Calculated properties

HISS gives interstitial H near the interface of nitrided SiO2 on 4H-SiC(11-20) (3.7 Å into 4H-SiC from interface 1, configuration with 1 C + 1 Si neighbours in the +1 state and 3 Si neighbours in the -1 state) (remark: one site in one model; a metastable level in HSE06; the same calculation in HSE06 missed its lab check) a Fermi level above the 4H-SiC VBM at which charge states +1 and 0 have equal formation energy of 2.78 eV and a Fermi level above the 4H-SiC VBM at which charge states 0 and -1 have equal formation energy of 1.67 eV.